Computed values

## KNaLu2O4 [R-3m]
r²SCAN results
ε∞ (r2SCAN): 3.43

## CsRbPaF7 [P2/c]
HSE results
calculated minimum direct energy gap: 6.83 eV